ωB97M-V/SMD//B3LYP-D4 predicts that the third intermediate in the aqueous cleavage of the W-N bond of WO2(OH)-NHWO2OH (a cluster model of the oxidised surface of a nitride of W) by HO2⁻ (keeping its O-O bond) (3 further explicit waters, etchant at 1 mol/L, a path on which the metal first binds the new group; at this point: with the bond whole and a new group other than water on the metal) has a W-N Wiberg bond order (bond to the leaving group) of 0.48, an intrinsic atomic orbital charge on the central W of 2.05 e and an intrinsic atomic orbital charge on the leaving N of -0.93 e.

ωB97M-V/SMD//B3LYP-D4 gives the third transition state in the aqueous cleavage of the W-N bond of WO2(OH)-NHWO2OH (a cluster model of the oxidised surface of a nitride of W) by H3PO4 (3 further explicit waters, etchant at 1 mol/L, a path on which the metal first binds the new group; at this point: W-N breaks) (remark: the vibrations don't confirm a saddle) a W-N Wiberg bond order (bond to the leaving group) of 0.04, an intrinsic atomic orbital charge on the central W of 2.07 e and an intrinsic atomic orbital charge on the leaving N of -0.90 e.